Calculated properties

CdH2 [Fm-3m], (111) surface, 17.5 Å film | r2SCAN+D3(BJ)-ATM (remark: doubtful: the cells may differ in a second way, such as a distortion that only some of them made, so their differences needn't come from the stated change) | work function 4.02 eV
BeGePAs [R3m] | PBE | volume 19.0 Å³ per atom
orthorhombic NbMoCo2Si2 [#31] | r2SCAN (remark: doubtful: it includes the strain energy of another functional's geometry) | formation energy -0.57 eV per atom
MoCrSi2 [P21] | SevenNet-0 (machine-learned potential) | formation energy -0.48 eV per atom
orthorhombic InAl2P3 (010) surface [#44], 11.9 Å film | r2SCAN | theoretical smallest direct gap 1.999 eV
1T-vanadium disulfide [#164], sheet, 1 layer | r2SCAN+D3(BJ) | cleavage energy 0.50 J/m²
rhombohedral SrHfSbBi (11-20) surface [#160], 8.5 Å film | PBEsol | surface energy 0.78 J/m²
trigonal Pb3SSeTe [#156] | PBE | theoretical smallest direct gap 0.604 eV
chalcopyrite copper gallium selenide (110) surface, 9.9 Å film | PBE | ionization potential 5.14 eV
tetragonal Fe3Co2Al (110) surface [#123], 3.9 Å film | PBEsol | mean distance to the nearest neighbour 2.333 Å | distance between the film's outermost nuclei 2.626 Å | shortest distance between two atoms 2.288 Å
GeTe [Ibam], sheet, 1 layer | HSE06 | theoretical band gap 0.53 eV [experiment: bulk GeTe (amorphous): optical gap = 0.7 eV (298 K, Tauc gap)]
hexagonal Na6SbBi (11-20) surface [#187], 13.6 Å film | PBE | electron affinity 3.48 eV